First-principles data

| Formula | Space group | Case | Functional | Remark | Result |
|---|---|---|---|---|---|
| HfTiN2O | I4mm | Zr substituting for Ti, 1 in 5 | r2SCAN | doubtful | mean distance from the doped site to its nearest neighbour 1.935 Å |
| hexagonal delafossite ScCuO₂ | - | Si replacing O, 1 of 16 replaced | r2SCAN | - | mean distance from the doped site to its nearest neighbour 2.247 Å; change in volume per atom 0.619 % |